Simulation summary

With r2SCAN+rVV10, we obtain for a surface Cl atom (bonded to Ru of the adsorbate; 2.3 Å above the adsorbate-free surface's top heavy atom) beside reacted RuO4 (split into ClO2Ru (with Cl from the slab, on Si) and 2 × O (on Si)) on Si(111) with a full monolayer of Cl, one bound to each top Si atom (adsorbate coverage of 0.87 per nm²) (remark: other products may be lower) a Cl(surface)-Ru(adsorbate) bond distance of 2.21 Å.